| crystal | symmetry | system | theory | remark | result | measured |
|---|---|---|---|---|---|---|
| LaZnPO | P4/nmm | (1 0 0) face, slab thickness = 6.0 Å | MACE-MPA-0 (machine-learned potential) | - | surface energy γ 0.95 J/m² | - |
| Ti2NbTa2C5 | R-3m | W dopant on a Ti site (WTi), site fraction 1/8 | r2SCAN+D3(BJ)-ATM | - | N(E) within ~0.4 eV of EF 0.298 states/eV per atom | - |
| Ti2Rh | I4/mmm | Si substituting for Ti, 1 in 18 | PET-OMat-S (machine-learned potential) | - | substitution energy -0.46 eV | - |
| MgSnPAs | I212121 | In dopant on a Sn site (InSn), site fraction 1/8 | r2SCAN | - | substitution energy 0.52 eV | - |
| SnB2O3F2 | P31m | - | optB86b-vdW | - | electron band mass 1.12 mₑ | - |
| MnCoPd2Ni8 | I4mm | - | r2SCAN | - | ρ 9.472 g/cc; average nearest-neighbor distance 2.479 Å; a-axis length 3.631 Å; unit-cell edge length c 21.18 Å; average distance d_avg from Co to the 12 nearest atoms 2.595 Å; average distance d_avg from Mn to the 12 nearest atoms 2.595 Å | - |
| Au5Cu3 | P4/mmm | (110) surface, 8.0 Å film | HSE06 | doubtful | N(E) within ~0.2 eV of EF 0.263 states/eV per atom | - |
| Y2Pt2In | P4/mbm | (1 0 0) face, slab thickness = 3.8 Å | HSE06 | doubtful: it includes the strain energy of another functional's geometry | surface energy γ 1.36 J/m² | - |
| ThFe2Ge2 | I4/mmm | (1 0 1) face, slab thickness = 7.5 Å | PBEsol | - | N(E) within ~0.2 eV of EF 0.909 states/eV per atom | - |
| TaNb12Sb3 | Pmmm | Ti dopant on a Nb site (TiNb) (site 3 of 5), Ti doping level: 8.33% | r2SCAN | - | a-axis length 5.272 Å; lattice parameter b 5.286 Å; unit-cell edge length c 10.54 Å; average nearest-neighbor distance at the 14-coordinate dopant site 3.060 Å; volumetric strain based on volume per atom -0.365 % | - |
| B-Nb2O5 | C2/c | Y substituting for Nb, 8.33% Y | HSE06 | doubtful | computed widest DOS gap near the Fermi level EF 2.082 eV | Nb2O5 (phase not stated): band gap = 3.4 eV (n-type) |
| A15 V3Pd | Pm-3n | As dopant on a Pd site (As_Pd), As doping level: 25% | mBEEF | - | N(E) within ~0.4 eV of EF 0.972 states/eV per atom | - |
| CuBC4N4 | P-43m | Cl dopant on a Cu site (ClCu), site fraction 1/4 | optB88-vdW | doubtful: it includes the strain energy of another functional's geometry | substitution energy 3.08 eV | - |
| In2HfSe3 | P21/m | 2D slab, 1L | rVV10 | - | average nearest-neighbor distance 2.794 Å; distance between the outermost atomic planes 10.34 Å; a-axis length 3.903 Å; lattice parameter b 8.057 Å | - |
| NbMoSi | Pnma | neutral vacant Nb site (VNb), pure-element reservoirs, 24-atom supercell | r2SCAN+SOC | doubtful: it includes the strain energy of another functional's geometry | ΔEf 2.94 eV | - |
| Ba2PbF6 | Immm | (1 0 0) face, slab thickness = 4.3 Å | r2SCAN | - | valence band maximum below the vacuum level 6.29 eV | - |
| SrGa2Al | Pnma | - | PBEsol | - | formation energy from the elements -0.43 eV per atom | - |
| BaGaAlS4 | P4/nbm | neutral native Ga interstitial (Ga_i), calculated in a cell of 28 atoms | r2SCAN | - | maximum atomic displacement in the host lattice 0.267 Å | - |
| ZrMnGe2 | P4/nmm | (100) surface, 11.2 Å film | HISS | - | N(E) within ~0.2 eV of EF 0.307 states/eV per atom; maximum site-projected spin moment 4.256 μ_B | - |
| KSnF3 | R-3 | (10-11) face, slab thickness = 10.7 Å | HSE06 | - | valence band maximum below the vacuum level 5.84 eV | - |
| CaNi2In2 | C2/m | (0 1 0) face, slab thickness = 8.0 Å | HSE06 | doubtful: it includes the strain energy of another functional's geometry | surface energy γ 1.01 J/m² | - |
| Au3Ag4 | Immm | (0 1 0) face, slab thickness = 4.1 Å | MACE-MPA-0 (machine-learned potential) | - | surface energy γ 0.83 J/m² | - |
| V2Ru3Fe3 | R3m | Cr substituting for V (14-fold site), 1 in 8 | optPBE-vdW | doubtful: it includes the strain energy of another functional's geometry | substitution energy 0.94 eV | - |
| CaYRhPd | F-43m | - | PBEsol | - | N(E) within ~0.4 eV of EF 0.452 states/eV per atom | - |
| ScRhPtZn | F-43m | neutral Rh antisite on the Pt site (RhPt), calculated in a cell of 32 atoms | PBEsol | doubtful | N(E) within ~0.4 eV of EF 0.283 states/eV per atom | - |
| Sc4ZrN5 | Immm | - | r2SCAN | - | a-axis length 3.193 Å; lattice parameter b 4.509 Å; unit-cell edge length c 15.97 Å; ρ 4.928 g/cc; average nearest-neighbor distance 2.242 Å; shortest interatomic distance d_min 2.232 Å | - |
| MgAg6Al | P-6m2 | - | r2SCAN | - | a-axis length 5.769 Å; unit-cell edge length c 4.717 Å | - |
| Nb3Au2 | I4/mmm | (1 1 0) face, slab thickness = 4.8 Å | r2SCAN+SOC | - | N(E) within ~0.2 eV of EF 0.769 states/eV per atom | - |
| Ca2YAgSe4 | P2/m | neutral Ag antisite on the Ca site (AgCa) (site 1 of 2), pure-element reservoirs, 32-atom supercell | PBEsol | - | ΔEf 4.49 eV | - |
| Sn5Ge7Si4 | P3m1 | Pb dopant on a Sn site (PbSn) (next to 3 Si and 1 Sn), site fraction 1/15 | PBEsol | - | substitution energy 0.66 eV | - |
| ε-FeSi | P213 | Os dopant on a Fe site (OsFe), site fraction 1/16 | HSE06 | doubtful: it includes the strain energy of another functional's geometry | substitution energy -0.80 eV | - |
| In2Al2PSb3 | Cm | (0 1 0) face, slab thickness = 6.6 Å | r2SCAN | - | computed minimum direct energy gap 0.634 eV | - |